Calculated properties

Calculations on the MgAuIn (110) surface (F-43m) (11.4 Å thick film) with HSE06 (remark: doubtful: it includes the strain energy of another functional's geometry) yield a surface energy of 0.82 J m⁻².
Calculations on ordered Mg0.75Zn0.25S0.75Te0.25 (Pmm2) with SevenNet-0 (machine-learned potential) yield an atomic volume of 24.7 Å^3/atom.